{"formula": "InGaP2", "sg": "R-3m", "case": "(11-20) facet, 6.0 Å thick", "xc": "HSE06 hybrid DFT", "surface energy [J/m²]": 0.80}
{"formula": "CrIr2", "sg": "P-62m", "case": "(10-10) surface, 12.4 Å film", "xc": "BLYP", "remark": "doubtful: it includes the strain energy of another functional's geometry", "surface energy [J/m²]": 1.98}
{"formula": "Ag2CuAl2", "sg": "Imm2", "case": "(0 1 0) facet, 7.5 Å thick", "xc": "DFT-LDA", "remark": "doubtful: it includes the strain energy of another functional's geometry", "surface energy [J/m²]": 1.42}
{"formula": "YScAu2Ge2", "sg": "P3m1", "case": "(11-20) surface, 6.5 Å film", "xc": "GGA-PBEsol", "surface energy [J/m²]": 1.49}